Compound, Space group, Case, Method, Result
Ti8CN3 (100) surface, "Cmmm, #65", 10.4 Å film, DFT (PBEsol), average nearest-neighbor distance ⟨d_NN⟩ 2.039 Å; distance between the top and bottom atomic planes of the slab 9.562 Å; minimum nearest-neighbour distance 1.988 Å
RbKBrI (110) surface, "P4/mmm, #123", 10.6 Å film, DFT (PBE), average nearest-neighbor distance ⟨d_NN⟩ 3.499 Å; distance between the top and bottom atomic planes of the slab 7.247 Å; minimum nearest-neighbour distance 3.439 Å
RuAl2N3, Pmmn, "(010) surface, 8.3 Å film", DFT (PBEsol), average nearest-neighbor distance ⟨d_NN⟩ 2.009 Å; distance between the top and bottom atomic planes of the slab 6.351 Å; minimum nearest-neighbour distance 1.971 Å
NiAs-type SnCu (10-10) surface, -, 10.7 Å film, DFT (PBEsol), average nearest-neighbor distance ⟨d_NN⟩ 2.560 Å; distance between the top and bottom atomic planes of the slab 9.093 Å; minimum nearest-neighbour distance 2.483 Å
TiWSi4 (010) surface, "Amm2, #38", 10.0 Å film, DFT (PBEsol), average nearest-neighbor distance ⟨d_NN⟩ 2.521 Å; distance between the top and bottom atomic planes of the slab 8.884 Å; minimum nearest-neighbour distance 2.442 Å
Pd3P (010) surface, "Pnma, #62", 7.4 Å film, DFT (PBEsol), average nearest-neighbor distance ⟨d_NN⟩ 2.283 Å; distance between the top and bottom atomic planes of the slab 5.990 Å; minimum nearest-neighbour distance 2.269 Å
YInTeSe (11-20) surface, "R3m, #160", 4.2 Å film, DFT (PBEsol), average nearest-neighbor distance ⟨d_NN⟩ 2.834 Å; distance between the top and bottom atomic planes of the slab 2.563 Å; minimum nearest-neighbour distance 2.686 Å
NbCu, P63/mmc, "(11-20) surface, 6.0 Å film", DFT (PBEsol), average nearest-neighbor distance ⟨d_NN⟩ 2.417 Å; distance between the top and bottom atomic planes of the slab 3.984 Å; minimum nearest-neighbour distance 2.331 Å
ScIr3, -, "(111) film, about 9 Å thick, with Ti for the outermost Sc", DFT (PBEsol), average nearest-neighbor distance ⟨d_NN⟩ 2.640 Å; thickness t measured between outermost atomic centres 6.586 Å; nearest-neighbour separation between a substitutional atom and the host film 2.591 Å
C54 TiSi2 (010) surface, "Fddd, #70", 10.3 Å film, DFT (PBE), average nearest-neighbor distance ⟨d_NN⟩ 2.524 Å; distance between the top and bottom atomic planes of the slab 9.347 Å; minimum nearest-neighbour distance 2.498 Å
WTiIr2O8 (001) surface, "Immm, #71", 9.8 Å film, DFT (PBEsol), average nearest-neighbor distance ⟨d_NN⟩ 1.941 Å; distance between the top and bottom atomic planes of the slab 8.869 Å; minimum nearest-neighbour distance 1.834 Å
TiSn2S3Se3, "R3, #146", "freestanding sheet, 2 layers", r2SCAN+D3(BJ), average nearest-neighbor distance ⟨d_NN⟩ 2.527 Å; thickness t measured between outermost atomic centres 9.016 Å; mean layer spacing 6.064 Å
L11 NiCu, R-3m, "(11-20) surface, 3.7 Å film", DFT (PBEsol), average nearest-neighbor distance ⟨d_NN⟩ 2.368 Å; distance between the top and bottom atomic planes of the slab 2.425 Å; minimum nearest-neighbour distance 2.252 Å
HfCoSi, -, "thin film exposing the (110) face, about 8 Å thick (on the ordered crystal's own axes), with Fe for the outermost Co", DFT (PBE), average nearest-neighbor distance ⟨d_NN⟩ 2.399 Å; thickness t measured between outermost atomic centres 6.133 Å; nearest-neighbour separation between a substitutional atom and the host film 2.340 Å
NiSnSb2, R3m, "(11-20) surface, 8.4 Å film", DFT (PBEsol), average nearest-neighbor distance ⟨d_NN⟩ 2.547 Å; distance between the top and bottom atomic planes of the slab 6.176 Å; minimum nearest-neighbour distance 2.464 Å
sinoite (Si2N2O), -, "(010)-oriented surface, 5.5 Å film", DFT (PBE), average nearest-neighbor distance ⟨d_NN⟩ 1.641 Å; distance between the top and bottom atomic planes of the slab 4.245 Å; minimum nearest-neighbour distance 1.616 Å
MoSSe, P63mc, "sheet, 3 layers", PBE+D3(BJ), average nearest-neighbor distance ⟨d_NN⟩ 2.445 Å; thickness t measured between outermost atomic centres 15.68 Å; mean layer spacing 6.216 Å
Cu2NiSn (100) surface, "Pmn2_1, #31", 8.5 Å film, DFT (PBEsol), average nearest-neighbor distance ⟨d_NN⟩ 2.551 Å; distance between the top and bottom atomic planes of the slab 6.823 Å; minimum nearest-neighbour distance 2.511 Å
AlB3N2P2 (010) surface, "Cm, #8", 7.6 Å film, r2SCAN meta-GGA, average nearest-neighbor distance ⟨d_NN⟩ 1.673 Å; distance between the top and bottom atomic planes of the slab 6.742 Å; minimum nearest-neighbour distance 1.433 Å
hexagonal close-packed Pb (0001) surface, -, 17.5 Å film, DFT (PBEsol), average nearest-neighbor distance ⟨d_NN⟩ 3.411 Å; distance between the top and bottom atomic planes of the slab 14.34 Å; minimum nearest-neighbour distance 3.400 Å
rutile VO2 (100) surface, -, 6.8 Å film, DFT (PBEsol), average nearest-neighbor distance ⟨d_NN⟩ 1.829 Å; distance between the top and bottom atomic planes of the slab 6.492 Å; minimum nearest-neighbour distance 1.776 Å
Ba2PCl (11-20) surface, "R-3m, #166", 6.9 Å film, r2SCAN meta-GGA, average nearest-neighbor distance ⟨d_NN⟩ 3.105 Å; distance between the top and bottom atomic planes of the slab 4.476 Å; minimum nearest-neighbour distance 3.020 Å
scheelite-type PbWO4 (001) surface, -, 6.0 Å film, DFT (PBEsol), average nearest-neighbor distance ⟨d_NN⟩ 1.904 Å; distance between the top and bottom atomic planes of the slab 4.650 Å; minimum nearest-neighbour distance 1.746 Å
LaCl3, -, "(0001) film, about 9 Å thick, with Br for the outermost Cl", DFT (PBE), average nearest-neighbor distance ⟨d_NN⟩ 2.877 Å; thickness t measured between outermost atomic centres 7.306 Å; nearest-neighbour separation between a substitutional atom and the host film 2.911 Å
Sn2Ge2H, -, "freestanding sheet, with Cl for the outermost H", DFT (PBEsol), average nearest-neighbor distance ⟨d_NN⟩ 2.449 Å; thickness t measured between outermost atomic centres 15.85 Å; nearest-neighbour separation between a substitutional atom and the host film 2.332 Å
InGa5P3As3 (10-10) surface, "P31m, #157", 12.0 Å film, DFT (PBE), average nearest-neighbor distance ⟨d_NN⟩ 2.407 Å; distance between the top and bottom atomic planes of the slab 11.02 Å; minimum nearest-neighbour distance 2.328 Å
InS, "P6_3/mmc, #194", "freestanding sheet, 1 layer", PBE+D3(BJ), average nearest-neighbor distance ⟨d_NN⟩ 2.538 Å; thickness t measured between outermost atomic centres 5.197 Å; cell length a 3.876 Å
Hf3Zr2C5, Immm, "(010) surface, 4.6 Å film", DFT (PBEsol), average nearest-neighbor distance ⟨d_NN⟩ 2.199 Å; distance between the top and bottom atomic planes of the slab 2.261 Å; minimum nearest-neighbour distance 2.193 Å
gamma-CuI, F-43m, "(110) surface, 14.8 Å film", r2SCAN meta-GGA, average nearest-neighbor distance ⟨d_NN⟩ 2.567 Å; distance between the top and bottom atomic planes of the slab 13.08 Å; minimum nearest-neighbour distance 2.526 Å
CrB-type NiB (001) surface, -, 7.4 Å film, DFT (PBEsol), average nearest-neighbor distance ⟨d_NN⟩ 1.925 Å; distance between the top and bottom atomic planes of the slab 5.844 Å; minimum nearest-neighbour distance 1.784 Å
WMoSi4, -, "(100) film, about 8 Å thick ({001} on the underlying tetragonal axes), with Ge for the outermost Si", DFT (PBEsol), average nearest-neighbor distance ⟨d_NN⟩ 2.604 Å; thickness t measured between outermost atomic centres 6.701 Å; nearest-neighbour separation between a substitutional atom and the host film 2.673 Å
Sb4SeTe5, "Cm, #8", "freestanding sheet, 1 layer", PBE+D3(BJ), average nearest-neighbor distance ⟨d_NN⟩ 2.955 Å; thickness t measured between outermost atomic centres 7.482 Å; cell length a 4.195 Å; lattice parameter b 7.274 Å